Simulation summary

Si4 Ta1 Zr3 (Pm, monoclinic) / DFT (LDA) / average bond length from Ta to its 7 closest atoms 2.671 Å